First-principles data

compound & symmetry & case & theory & remark & surface energy [J/m²] \\
\hline
Bi3LaCa4O & P4/mmm, no. 123 & (103)-oriented surface & DFT-r2SCAN & - & 0.88 \\
MgCu2-type Pd2Ba & - & (111)-oriented surface, differently terminated & DFT-r2SCAN & - & 0.85 \\
Al2CuNi & Fm-3m, no. 225 & (110)-oriented surface, spin-restricted & DFT-r2SCAN & - & 1.45 \\
Pt3Mg4H5 & I4mm, no. 107 & (211)-oriented surface & DFT-r2SCAN & - & 1.00 \\
tetragonal BiOI & P4/nmm & (001) surface & r²SCAN+rVV10 & - & 0.14 \\
Cr2SiO5 & I41/amd & (102) surface & DFT-r2SCAN & - & 2.04 \\
La3Cu3Bi2Sb2 & I213 & (211) surface & DFT-r2SCAN & may be polar & 0.97 \\
AuCu3-type In3Sc & Pm-3m, no. 221 & (110)-oriented surface & DFT-r2SCAN & - & 0.76 \\
GaGeP & P3m1, no. 156 & (01-14)-oriented surface & DFT-r2SCAN & may be polar & 1.00 \\
Li4CaO6 & P-6c2, no. 188 & (0001)-oriented surface & r²SCAN+rVV10 & - & 0.44 \\
Zr3Ga4O12 & C2/m, no. 12 & (001)-oriented surface & DFT-r2SCAN & - & 1.03 \\
MgNaBrCl2 & Pnma, no. 62 & (121)-oriented surface & DFT-r2SCAN & - & 0.27 \\